DFT results

Within r2SCAN+U, cobalt palladium platinum oxide (CoPdPt$_2$O$_6$) (#65) is found to have a mean Co spin magnetic moment including the spin polarization it induces of 3 μ_B.

thallium iron vanadium fluoride (Tl$_2$FeVF$_6$) (#139) was studied in r2SCAN+U, where its mean Fe spin magnetic moment including the spin polarization it induces equals 4 μ_B and its mean V spin magnetic moment including the spin polarization it induces equals 3 μ_B.

Ti2Co3Ni (R-3m) was studied in r2SCAN, where its mean Co spin magnetic moment including the spin polarization it induces equals 0.93 μ_B.

Within r2SCAN, CoC$_4$N$_6$ (#58) is found to have a mean Co spin magnetic moment including the spin polarization it induces of 3 μ_B.

Within r2SCAN, SrAcCrO4 (I4mm) is found to have a mean Cr spin magnetic moment including the spin polarization it induces of 2.93 μ_B.

Bi2ZnVO6 (P4mm) was studied in r2SCAN+U, where its mean V spin magnetic moment including the spin polarization it induces equals 1 μ_B.

Within r2SCAN+U, C$_{11}$H$_{18}$EuI$_2$N$_4$O$_3$ (#2) is found to have a mean Eu spin magnetic moment including the spin polarization it induces of 7 μ_B.

Within r2SCAN+U, cobalt chromium tungsten oxide (CoCrWO$_6$) (#102) is found to have a mean Cr spin magnetic moment including the spin polarization it induces of 3 μ_B.

cesium iron indium fluoride (CsFeInF$_6$) (#5) was studied in r2SCAN+U, where its mean Fe spin magnetic moment including the spin polarization it induces equals 4 μ_B.

Within r2SCAN, intermetallic La$_3$Sn (#221) is found to have a mean La spin magnetic moment including the spin polarization it induces of 0.23 μ_B.

Within r2SCAN+U, MnWO4 (P21/c) is found to have a mean Mn spin magnetic moment including the spin polarization it induces of 5 μ_B.

manganese chromium niobium oxide (MnCrNbO$_6$) (#102) was studied in r2SCAN+U, where its mean Mn spin magnetic moment including the spin polarization it induces equals 3 μ_B and its mean Cr spin magnetic moment including the spin polarization it induces equals 3 μ_B.

potassium chromium hafnium sulfide (K$_2$CrHf$_2$S$_6$) (#12) was studied in r2SCAN, where its mean Cr spin magnetic moment including the spin polarization it induces equals 4 μ_B.

Zr$_3$Mn$_3$Ge$_2$Si (#189) was studied in r2SCAN, where its mean Mn spin magnetic moment including the spin polarization it induces equals 2.72 μ_B.

niobium vanadium sulfide (NbVS$_2$) (#62) was studied in r2SCAN (remark: With all its spins parallel, the crystal lies 65 meV per spin above this order in r2SCAN, which is far less than in the model. So its spins don't follow the model, and none of these values can be relied on), where its mean V spin magnetic moment including the spin polarization it induces equals 1.03 μ_B.

Within r2SCAN+U, calcium molybdenum fluoride (CaMoF$_6$) (#12) is found to have a mean Mo spin magnetic moment including the spin polarization it induces of 2 μ_B.

Within r2SCAN, YFe2P2 (I4/mmm) (remark: With all its spins parallel, the crystal lies 7.1 meV per spin above this order in r2SCAN, which is far less than in the model. So its spins don't follow the model, and none of these values can be relied on) is found to have a mean Fe spin magnetic moment including the spin polarization it induces of 0.79 μ_B.

Within r2SCAN, AgPtSbO6 (P-31c) is found to have a mean Ag spin magnetic moment including the spin polarization it induces of 1.04 μ_B.

barium manganese fluoride (BaMnF$_4$) (#141) was studied in r2SCAN+U, where its mean Mn spin magnetic moment including the spin polarization it induces equals 5 μ_B.

Gd2CoPo2O6(SO4)2 (P-1) was studied in r2SCAN+U, where its mean Gd spin magnetic moment including the spin polarization it induces equals 7 μ_B and its mean Co spin magnetic moment including the spin polarization it induces equals 3 μ_B.

filled skutterudite PrFe$_4$As$_{12}$ was studied in r2SCAN, where its mean Fe spin magnetic moment including the spin polarization it induces equals 0.23 μ_B.

Within r2SCAN+U, BaCoTeO$_5$ (#15) is found to have a mean Co spin magnetic moment including the spin polarization it induces of 3 μ_B.

GdBrCl$_2$ (#12) was studied in r2SCAN+rVV10, where its mean Gd spin magnetic moment including the spin polarization it induces equals 7 μ_B.

Within r2SCAN+U, ZnMnF4 (Cc) is found to have a mean Mn spin magnetic moment including the spin polarization it induces of 5 μ_B.